DFT results

Task: estimate the r2SCAN+U result for Cr7P6O24 [P-1].
Answer: electron density-of-states effective mass 5.9 m_0, effective DOS N_c (T = 300 K) 3.6e+20 cm^-3, energy of the next same-spin conduction band above the lowest conduction band 0.00 eV, valence band DOS mass 16 m_0, effective density of states in the valence band at room temperature 1.6e+21 cm^-3 and separation of the two highest valence bands in the VBM spin channel 0.92 eV

Q: What does r2SCAN give for Zn6AuFe [P4/mmm]?
A: The E_f is -0.06 eV/atom.

Task: estimate the r2SCAN result for Sr3Ag2Sn4 [C2/m].
Answer: mean atomic volume 30.4 Å³ per atom

Task: estimate the r2SCAN result for HoTbNa2S4 [P2/m].
Answer: electron density-of-states effective mass 1.2 m_0, effective DOS N_c (T = 300 K) 3.2e+19 cm^-3, gap to the next-higher conduction band 0.01 eV, effective mass of a hole (m*_h) 1.0 m_0, valence band DOS mass 2.0 m_0 and effective density of states in the valence band at room temperature 7.2e+19 cm^-3

Task: estimate the r2SCAN result for ZnCo6Hf5 [Immm].
Answer: plasma energy 3.16 eV, rms electron group velocity at E_F 4.30 ×10⁵ m/s, ρ_0 × λ 22.4 ×10⁻¹⁶ Ω m², smallest intraband plasma frequency 2.80 eV, largest intraband plasma frequency 3.36 eV and ρλ product along the best axis 19.6 ×10⁻¹⁶ Ω m²

Q: What does r2SCAN give for Ni3Ge4 [C2/m]?
A: The mean atomic volume is 14.0 Å³ per atom.

Q: What does r2SCAN give for Sn2Ni4Sr [I4/mcm]?
A: The interband part of Im ε(ω) at a photon energy of 3 eV is 10 and the interband part of Im ε(ω) at a photon energy of 5 eV is 7.6.

Task: estimate the r2SCAN result for Co7Ti2 [Fmmm].
Answer: nearest-neighbour Co–Co distance 2.22 angstrom and Ti–Co nearest-neighbor distance 2.56 angstrom

Q: What does r2SCAN give for Au6Pd2Nb [C2/m]?
A: The interband part of Im ε(ω) at a photon energy of 3 eV is 15 and the interband part of Im ε(ω) at a photon energy of 5 eV is 6.3.

Q: What does r2SCAN give for V2NbB [Cmcm]?
A: The interband ε_2 averaged over 800–2500 nm is 45.

Task: estimate the r2SCAN result for SrPtSn2 [Immm].
Answer: 450 nm reflectance 44 %, 550 nm reflectance 46 %, 633 nm reflectance 49 % and 650 nm reflectance 49 %

Task: estimate the r2SCAN+rVV10 result for MgK2RbCl5 [Immm].
Answer: E_f -2.29 eV/atom